MACE-MPA-0 (machine-learned potential) run on lanthanum rhodium indium antimonide (LaRh2InSb) [I4mm] finished: formation energy = -0.68 eV atom⁻¹
LAK run on sodium titanium tungsten oxide (Na2TiWO6) [P4/mmm] (remark: doubtful: it includes the strain energy of another functional's geometry) finished: formation energy = -2.63 eV atom⁻¹
MACE-MPA-0+D3(BJ) (machine-learned potential) run on ordered Ta0.25Nb0.75Sb [Fdd2] finished: formation energy = -0.13 eV atom⁻¹
GGA-PBE run on Ba2NF [P-3m1] finished: formation energy = -1.76 eV atom⁻¹